Computed values

Formula & Case & Method & Remark & log10 of the rate constant of the forward reaction in s⁻¹ at 200 °C & log10 of the rate constant of the forward reaction in s⁻¹ at 300 °C & log10 of the rate constant of the forward reaction in s⁻¹ at 400 °C & log₁₀(k_−1/s⁻¹), reverse step, per site with θ = 1 for each reacting adsorbate, T = 300 °C \\
\hline
the reaction CH3C(CH)CH2* → CH3C(CH)CH* + H* on Al/Cu-terminated θ-CuAl2(101) & - & harmonic transition-state theory on rev-vdW-DF2 & this method missed its lab check on barriers; the surface itself rearranges & 1.2 & 3.3 & 4.8 & 4.8 \\
the reaction N2H4* → NH2NH* + H* on Ru(0001) precovered with 5.9 Cl per nm² & 1.02 nm² cell & harmonic transition-state theory on optB88-vdW//rev-vdW-DF2 & the same calculation in rev-vdW-DF2 missed its lab check on clean surfaces' barriers & 2.2 & 4.2 & 5.6 & 3.9 \\